| Compound | Symmetry | Theory | Result |
|---|---|---|---|
| AmS2 | P21/c | r2SCAN | N(EF) with SOC 1.04 per eV per atom |
| Li6CrBr8 | I4/mmm | r²SCAN+U | effective density of states for holes at T = 300 K 5.2e+19 cm⁻³; ΔE to next VB (same spin) 1.29 eV; depth of the opposite-spin valence-band top below the VBM 1.99 eV |